Computed values

SiMeCl3 adsorbed on hydroxylated monoclinic HfO2(-111), with 2.3 terminal OH and 2.3 bridging OH per nm², coverage 0.76 per nm², reacted: split into SiCH3Cl2 (on Hf and O) and Cl (on Hf), 1 Si-Cl bond opened by RPBE-D3//r2SCAN+rVV10 (remark: not checked against measurements; other products may be lower) → reactive chemisorption energy, gas-phase reference (negative = exothermic) -1.95 eV